Simulation summary

Compound; Symmetry; System; Method; Remark; Calculated band-gap energy [eV]
NbVO5; P21/m; (010) surface, 5.5 Å film; HSE06; -; 3.88
(0 1 0) monoclinic ScZr2Au6 surface; No. 12; 23.0 Å film; HSE06; -; 0.00
(1 1 0) tetragonal BaCaZn surface; No. 129; 8.1 Å film; HSE12s; -; 0.00
rhombohedral YbIn2O4; No. 166; -; r²SCAN; 4f levels left out; 0.98
monoclinic InAl2P3; No. 9; -; HSE06; -; 2.31
monoclinic Rh5Cu; No. 12; -; BLYP; -; 0.00
hexagonal Ru3Co; No. 194; -; vdW-DF-C09; -; 0.00
CaMgAuIn; Cmc21; (010) surface, 15.6 Å film; GGA-PBEsol; -; 0.00
(0 0 1) monoclinic SrOsO3 surface; No. 12; 8.2 Å film; r2SCAN+rVV10; -; 0.15
hexagonal KAg2; No. 194; -; OFR2; -; 0.00
(10-11) rhombohedral CuAl4 surface; No. 166; 12.1 Å film; HSE06; -; 0.00
monoclinic YGa3Al2N6; No. 3; -; rSCAN; -; 2.58
rhombohedral BaSb2Al2O7; No. 155; -; r²SCAN; -; 3.75
(1 1 0) tetragonal Ti5Ru4Al surface; No. 123; 8.7 Å film; HSE06; -; 0.00
(1 0 0) orthorhombic BeZn2Te3 surface; No. 44; 6.3 Å film; HSE12; -; 2.53
cubic Cs3NbPo4; No. 217; -; GGA-PBEsol; -; 1.05